Calculated properties

| crystal | symmetry | theory | remark | electron effective mass m* [m₀] |
|---|---|---|---|---|
| Zn4AlGa3O10 | Fmm2 | LDA | - | 0.22 |
| SnB$_2$TiO$_6$ | R-3 | r2SCAN | doubtful | 2.14 |
| K$_2$Pb$_2$S$_3$ | C2/m | r2SCAN | - | 0.69 |
| YLuPBiO$_8$ | I-4m2 | LDA | - | 0.56 |
| MgPb$_2$S$_2$Se | Immm | PBEsol | - | 0.22 |
| MgHg$_2$Zn$_3$S$_6$ | P3m1 | r2SCAN | - | 0.16 |
| Rb$_2$Ag$_2$TiSe$_4$ | C222 | r²SCAN+rVV10 | - | 0.86 |
| CsKTlTaSe$_4$ | I222 | PBEsol | - | 0.96 |
| RbScC$_2$O$_6$ | R-3 | mBEEF | - | 1.30 |
| Rb$_3$AuC$_4$N$_4$ | R3c | r²SCAN+SOC | - | 2.28 |
| Ba$_3$SrBr$_4$I$_4$ | I4mm | TASK | - | 0.52 |
| ScInAl2N4 | I-4 | r2SCAN | - | 0.32 |
| BaSnS$_2$ | Pm | MN15-L | - | 0.34 |
| Ca$_2$PtSe | R-3m | PBEsol | - | 0.17 |
| ScAgSe2 | P-421m | PBEsol | - | 0.71 |
| ScAl$_5$N$_6$ | P31m | HSE06 | - | 0.90 |